Computed values

Task: estimate the HSE06 result for an O atom (bonded to 2 Si at 1.61 to 1.64 Å with an angle of 132°; 4.2 Å from the defect's centre; 0.8 Å into the amorphous SiO2 from the Si0.75Ge0.25/SiO2 interface at the channel's upper face) at a Si vacancy with added 2 H (charge -1; spin moment 1 μB; 2.5 Å into the Si0.75Ge0.25 from the Si0.75Ge0.25/SiO2 interface at the channel's upper face) in a stack of HfO₂/SiO₂ on Si₀.₇₅Ge₀.₂₅(001) pseudomorphically strained to Si (remark: one small model of the interface; the alloy is an ordered stand-in).
Answer: IAO-derived net atomic charge q(O) in the ground state -0.91 e

Q: What does r2SCAN+rVV10 on rev-vdW-DF2 geometries give for an ordered monolayer of the silanetriol C8H20O3Si (O-H* + R-Si(OH)3 → O-Si(OH)2R* + H2O, R = octyl) on hydroxylated monoclinic HfO₂(1̄11) with terminal and bridging OH densities of 2.3 and 2.3 nm⁻² respectively (coverage 4.58 molecules nm⁻², 2 per surface cell) (remark: not checked against measurements; the silanes aren't cross-linked)?
A: The energy change per molecule on reaction of the gas with the uncoated surface (negative if energy is released) is -1.73 eV.

Q: What does r2SCAN give for an In atom (neighbours O at 2.01, 2.09, 2.09 and 2.11 Å; nearest metal In at 3.11 Å; 2.25 Å from the defect) at an O vacancy (charge +2; the missing O was bonded to 2 In and 2 Zn; nearest metals Zn at 2.1 Å, In at 2.3 Å, In at 2.3 Å, Zn at 2.4 Å and Zn at 3.5 Å) in a-InGaZnO (In:Ga:Zn = 2:1:3) (remark: not checked against measurements; a learned potential made the glass; without the cell's charged background, about 0.2 eV higher per unit of positive charge; with the core hole its sign may differ)?
A: The ΔEB(In 1s, initial state) with respect to the pristine-film In average is 0.60 eV and the initial-state indium 1s core-electron binding energy minus that of the same atom without the defect is 0.69 eV.

Q: What does r2SCAN with semicore states give for a Ga atom (bonded to 4 O at 1.78 to 1.93 Å) in a-InGaO (In:Ga = 1:2) (undefected host, quenched structure no. 6) (remark: such values missed their lab check; a learned potential made the glass)?
A: The nuclear quadrupole coupling constant C_Q of ⁷¹Ga is 20.3 MHz.

Q: What does PBEsol on r2SCAN+rVV10 geometries give for a short-circuited Ir(111)/wurtzite Ga₀.₆₇Sc₀.₃₃N(0001)/Ir(111) capacitor (single-domain film of 8 cation layers, minority cations ordered in zigzag chains, sharp interfaces, fcc Ir electrodes strained to the film lattice) (remark: not checked against measurements)?
A: The Ez in the film (+z along the out-of-plane polarization) is 2.6 MV/cm.

Q: What does transition-state theory on r2SCAN+rVV10 give for an isolated Nb adatom at a close-packed step edge of Ag(100) (remark: this method missed its lab check on barriers; the adatom is metastable, as it's lower once it enters or rearranges the surface)?
A: The downhill hop rate across the step edge, per path, 25 °C is 2.3e-05 s⁻¹, the downhill hop rate across the step edge, per path, 100 °C is 0.065 s⁻¹, the downhill hop rate across the step edge, per path, 250 °C is 560 s⁻¹ and the downhill hop rate across the step edge, per path, 400 °C is 85000 s⁻¹.

Q: What does PBEsol give for Hf randomly substituted for Ru in Ru in P6₃/mmc (concentration of 3.1 per 100 host sites)?
A: The typical Hf–Hf nearest-neighbor distance is 3.71 Å, the typical dNN(Hf→Ru) is 2.68 Å and the typical Ru–Ru nearest-neighbor distance is 2.61 Å.

Q: What does PBEsol on r2SCAN geometries give for Ir interstitial in a-LaAlO₃ (defect charge +1, ensemble average over cells) (remark: not checked against measurements; a learned potential made the glass; an electronic state is unsure; a saddle is unconfirmed)?
A: The ΔE‡ for 10 Å migration from the lowest-energy site is 3.05 eV.

Task: estimate the harmonic transition-state theory on RPBE//rev-vdW-DF2 result for the reaction Al(CH3CH(CH2)CH3)(EtCp)* → Al(EtCp)* + CH3CH(CH2)CH3* on Al-terminated NiAl(100) (remark: an adsorbate's ring lies on the surface, and has nearly left its metal).
Answer: log10 of the rate constant of the forward reaction in s⁻¹ at 200 °C 3.2, log10 of the rate constant of the forward reaction in s⁻¹ at 300 °C 4.8, log10 of the rate constant of the forward reaction in s⁻¹ at 400 °C 5.9 and base-10 logarithm of the per-site reverse rate constant in s⁻¹ at 300 °C and unit coverages 3.2

Task: estimate the r2SCAN+rVV10 result for Mg adatom on free-standing 1L 1H-MoTe₂ with one V_Mo point defect (remark: this method missed its lab check).
Answer: binding strength at the deepest site, measured from the isolated atom (positive if bound) 3.59 eV, transition-state energy for penetration relative to the free atom -3.59 eV, formation energy at the most stable site, referenced to bulk Mg -1.78 eV, relative energy of the pass-through transition state (zero: Mg atom in its bulk) -1.78 eV, energy relative to an adatom on the pristine sheet at its deepest site -3.24 eV and transition-state energy for passing through the sheet, relative to an adatom on the pristine sheet -3.24 eV

Q: What does DD-RSH-CAM give for Cu on Ge's site in Ge4SeS3 in P-1 (an ordered alloy, on the 2i site with 2 S + 1 Se neighbours at a mean 2.48 Å)?
A: The closest copper–sulfur distance, charge state 0 is 2.25 Å, the off-center displacement of Cu (charge state 0) is 0.71 Å, the closest copper–sulfur distance, charge state -1 is 2.29 Å and the off-center displacement of Cu (charge state -1) is 0.78 Å.

Q: What does LAK on r2SCAN geometries give for BAs (F-43m) with Ge on 3.12% of the As sites (1.1×10²¹ cm⁻³) (periodic array of neutral dopants, at the undoped r2SCAN lattice, no spin-orbit coupling) (remark: the same calculation in HSE06 missed its lab check)?
A: The computed bandgap shift of the undoped host with the same number of holes and a uniform compensating background is 0.018 eV, the optical mass m_opt with the acceptors replaced by host atoms and jellium at the same hole count is 0.358 m_e and the unscreened plasma energy of the pristine host with as many holes and a uniform compensating background charge is 2.10 eV.

Q: What does DD-PBE0 on HSE06 geometries give for Ga on Al's site next to interstitial Cu in alpha-Al2O3 in R-3c (charge +2, spin 1/2, about C1 symmetry, nucleus: Cu with 6 O at 1.90 to 2.04 Å and 2 Al at 2.24 to 2.25 Å, part of the defect and with the most spin)?
A: The integrated spin magnetization in the atom's Voronoi volume is 0.741 electrons.

Task: estimate the r2SCAN result for C_In at the In core of the 30° Shockley partial dislocation in InP in F4̄3m (Burgers vector 1/6⟨112⟩, line along ⟨110⟩, glide plane (111), core structure: glide set, with its core atoms paired along the line, one defect per 16.7 Å of line) (remark: not checked against measurements; includes the potential of a charged line, which depends on the cell).
Answer: charge transition level ε(+1/0) at the dislocation core, relative to the bulk VBM 0.90 eV

Q: What does ωB97M-V/SMD//B3LYP-D4 give for the third transition state in the aqueous cleavage of the Si-Ge bond of Si(OH)3-Ge(SiH3)3 (a cluster model of SiGe) by OH⁻ (3 further explicit waters, etchant at 1 mol/L, associative path; at this point: H transfer)?
A: The IAO atomic charge at the Si centre is 1.91 e and the IAO charge on the leaving Ge is -0.42 e.

Task: estimate the HISS result for N occupying the oxygen site in a-InGaZnO₄ (O site, pre-substitution d(O–Ga) = 1.92 Å, d(O–Zn) = 2.00 Å, d(O–Ga) = 2.11 Å, d(O–In) = 2.25 Å) (remark: a learned potential made the glass; not checked against measurements, and a related check on crystals missed; a single hole may be bound too weakly; one site in one model; includes a lasting rearrangement of the glass).
Answer: (0/−1) thermodynamic transition level below the conduction band edge 1.84 eV and acceptor ionization energy (0/−1) 1.47 eV